single W adatom on the Ru(0001) surface whose outermost layer is one-quarter Cu by r2SCAN+rVV10 (remark: the program warned about an electronic state; the slab's magnetism may be an artefact; the added element's arrangement is assumed) => distance to the nearest Ru atom (at its lowest site) 2.33 Å, height above the clean surface's outermost atom (at its lowest site) 1.55 Å, Bader charge (at its lowest site) 0.50 e, magnitude of its Hirshfeld spin moment (at its lowest site) 0.01 μB
single Pt atom adsorbed on a pseudomorphic Ru single layer on Pt(111) by GGA-PBEsol (remark: the added element's arrangement is assumed) => distance to the nearest Ru atom (at the easiest hop's saddle) 2.41 Å, height above the clean surface's outermost atom (at the easiest hop's saddle) 1.76 Å, Bader charge (at the easiest hop's saddle) -0.36 e, magnitude of its Hirshfeld spin moment (at the easiest hop's saddle) 0.00 μB